Simulation summary

Within r2SCAN meta-GGA, BaCa2Al [P4mm] is found to have a ⟨q$_{Bader}$⟩(Ba) of 0.87 e, a ⟨q$_{Bader}$⟩(Ca) of 0.49 e and a ⟨q$_{Bader}$⟩(Al) of -1.85 e. Within r2SCAN+U, monoclinic Cu$_2$CoF$_9$ [C2/m] is found to have a ⟨q$_{Bader}$⟩(Cu) of 1.82 e, a ⟨q$_{Bader}$⟩(Co) of 2.06 e and a ⟨q$_{Bader}$⟩(F) of -0.63 e.